Calculated properties

Bi₃TeSe₆ (P2₁/m) by r²SCAN+rVV10, from the Fermi surface → average Drude plasma frequency 1.80 eV
AlTi₄Si₂N₈ (R3m) by r²SCAN, from the Fermi surface → average Drude plasma frequency 3.64 eV
GeAs₃ (R3̄m) by r²SCAN, from the Fermi surface → average Drude plasma frequency 4.44 eV
Pr₂₃Os₇Cd₄ (P6₃mc) by r²SCAN, from the Fermi surface → average Drude plasma frequency 0.87 eV
Ca₂Y (P3̄m1) by r²SCAN, from the Fermi surface → average Drude plasma frequency 2.25 eV
Ag₃Cd₃In (I4mm) by r²SCAN, from the Fermi surface → average Drude plasma frequency 7.59 eV
Mg₂HfB₆ (P6/mmm) by r²SCAN, from the Fermi surface → average Drude plasma frequency 4.38 eV
Sm₃Ni₆Sb₅ (Pmmn) by r²SCAN+rVV10, from the Fermi surface → average Drude plasma frequency 2.83 eV
BiSn₂O₆ (P4₂/mnm) by r²SCAN+rVV10, from the Fermi surface → average Drude plasma frequency 2.19 eV
Cu3Zn (I4/mmm) by r²SCAN, from the Fermi surface → average Drude plasma frequency 9.40 eV
Sr5Bi3O12 (P-1) by r²SCAN, from the Fermi surface → average Drude plasma frequency 1.20 eV
RuBe2Si (P4/mmm) by PBEsol, from the Fermi surface → average Drude plasma frequency 5.29 eV